First-principles data

r2SCAN gives USc2NbC4 in P2/m a maximum ρλ over the transport axes of 24.1 ×10⁻¹⁶ Ω m².
r2SCAN predicts that orthorhombic Rh$_{3}$FeV$_{2}$ in Cmmm has a C44 of 135 GPa, a C55 of 139 GPa and a C66 of 178 GPa.
r2SCAN+rVV10 gives triclinic C$_{10}$H$_{14}$MnN$_{8}$O$_{2}$ in P$\bar{1}$ an n-type DOS effective mass of 17 m₀, an effective density of states in the conduction band at 300 K of 1.7e+21 per cm³, a separation between the lowest conduction band and the next one of the same spin of 0.02 eV, a density-of-states mass m$_{d}$* for holes of 21 m₀, an effective density of states in the valence band at 300 K of 2.4e+21 per cm³ and a splitting between the top valence band and the next same-spin band of 0.10 eV.
r2SCAN predicts that rhombohedral AuCuPt$_{2}$ in R$\bar{3}$m has a mean net atomic charge of Pt from Bader analysis of -0.21 e, a mean net atomic charge of Cu from Bader analysis of 0.39 e and a mean net atomic charge of Au from Bader analysis of 0.04 e.
r2SCAN gives hexagonal RhV$_{3}$Nb$_{2}$ in P6$_{3}$/mmc a maximum ρλ over the transport axes of 20.9 ×10⁻¹⁶ Ω m².
r2SCAN predicts that cubic PdCa$_{3}$Ba in Pm$\bar{3}$m has a mean net atomic charge of Ba from Bader analysis of 0.62 e, a mean net atomic charge of Ca from Bader analysis of 1.03 e and a mean net atomic charge of Pd from Bader analysis of -3.72 e.
r2SCAN gives Cu2C2N3H2Br2 in C2/c a shortest C–H bond length of 1.08 Å, a shortest C–N bond length of 1.32 Å, a shortest Cu–N bond length of 1.93 Å and a shortest Cu–Br bond length of 2.37 Å.
r2SCAN gives tetragonal Al$_{2}$ZnCu$_{5}$ in P4/mmm a DOS(E$_{F}$) of 0.23 per eV per atom.
r2SCAN predicts that Y5CuPb3 in P63/mcm has an absorptive part of the interband relative permittivity at 0.5 eV of 37, an absorptive part of the interband relative permittivity at 0.75 eV of 24, an absorptive part of the interband relative permittivity at 1 eV of 24, an absorptive part of the interband relative permittivity at 1.25 eV of 19, an absorptive part of the interband relative permittivity at 1.5 eV of 19 and an absorptive part of the interband relative permittivity at 2 eV of 16.
r2SCAN gives monoclinic Y$_{2}$CeLaN$_{4}$ in P2/m a maximum ρλ over the transport axes of 51.0 ×10⁻¹⁶ Ω m².
r2SCAN predicts that tetragonal Al$_{2}$FeNb in P4/mmm has an average volume per atom of 14.2 A^3/atom.
r2SCAN gives Pd3Cu4Au2 in C2/m a G of 49.8 GPa, a Young's modulus E of 136 GPa, a ν of 0.37, a density of 12.7 g/cm3, a hydrostatic bulk modulus of 169 GPa and an elastic anisotropy (universal index) of 1.6.
r2SCAN predicts that monoclinic Rh$_{5}$Ni$_{5}$Co$_{2}$ in C2/m has a mean net atomic charge of Co from Bader analysis of 0.33 e, a mean net atomic charge of Ni from Bader analysis of 0.13 e and a mean net atomic charge of Rh from Bader analysis of -0.26 e.
r2SCAN gives Rb3Cd2ZnF9 in P-3m1 an n-type DOS effective mass of 0.45 m₀, an effective density of states in the conduction band at 300 K of 7.6e+18 per cm³, an energy separation between the two lowest conduction bands of 2.74 eV, an effective mass (holes) of 1.2 m₀, a density-of-states mass m$_{d}$* for holes of 7.6 m₀ and an effective density of states in the valence band at 300 K of 5.3e+20 per cm³.
r2SCAN gives tetragonal Ga$_{2}$PdCo in P4/mmm a G of 60.4 GPa, a Young's modulus E of 162 GPa, a ν of 0.34, a density of 9.65 g/cm3, a hydrostatic bulk modulus of 168 GPa and an elastic anisotropy (universal index) of 0.55.
r2SCAN+rVV10 gives Ca9Bi3N2 in P-3m1 (remark: metallic, and in good metals electrons carry most of the heat) a Pugh's ratio B/G of 1.36, a speed of longitudinal sound waves of 4.41 km/s, a sound velocity v$_{T}$ (shear mode) of 2.69 km/s, a mean sound velocity v$_{m}$ of 2.97 km/s, a Debye temperature T$_{D}$ of 300 K and a theoretical minimum κ$_{L}$ of 0.63 W/(m·K).
r2SCAN gives orthorhombic PtSc$_{3}$Si$_{3}$ in Pnma a Sc 3d PDOS per atom integrated over occupied states of 1.9, an occupied Sc 3d band centre relative to E$_{F}$ of -2.09 eV, a Pt 5d PDOS per atom integrated over occupied states of 9.0, an occupied Pt 5d band centre relative to E$_{F}$ of -4.44 eV, a Si 3p PDOS per atom integrated over occupied states of 3.1 and an occupied Si 3p band centre relative to E$_{F}$ of -3.57 eV.
r2SCAN+U predicts that rhombohedral UHg$_{2}$CsI$_{6}$ in R$\bar{3}$ has a Cs 5p PDOS per atom integrated over occupied states of 6.0, a centroid of the occupied Cs 5p PDOS (E$_{VBM}$ = 0) of -7.66 eV, a Hg 5d PDOS per atom integrated over occupied states of 10, a centroid of the occupied Hg 5d PDOS (E$_{VBM}$ = 0) of -4.09 eV, a U 6d PDOS per atom integrated over occupied states of 2.7 and a U 5f PDOS per atom integrated over occupied states of 2.8.
r2SCAN predicts that hexagonal Nb$_{2}$GeB in P6$_{3}$/mmc has an enthalpy of formation of -0.58 eV atom⁻¹.
r2SCAN gives Sc2Mo4Al3C3 in Cmcm a C44 of 95.9 GPa, a C55 of 96.7 GPa and a C66 of 114 GPa.
Experiment gives CoPS (pyrite-type derivative, tetragonal) a band gap of 0.4 eV (298 K). HSE06 gives orthorhombic CoPS in Pca2$_{1}$ a calculated min. direct gap of 2.55 eV and a calculated E$_{gap}$ with SO coupling of 2.11 eV.
r2SCAN predicts that tetragonal BeO$_{2}$H$_{2}$ in P4$_{1}$2$_{1}$2 has an electron effective mass m* of 0.53 m₀.
r2SCAN predicts that orthorhombic ZnEuH$_{4}$ in Pnma has a calculated min. direct gap of 0.42 eV.
r2SCAN predicts that sodium cobalt sulfide (Na6CoS4) in P6_3mc has a C11 of 59.5 GPa, a C12 of 29.3 GPa, a C13 of 21.0 GPa, a C33 of 53.2 GPa and a C44 of 16.0 GPa.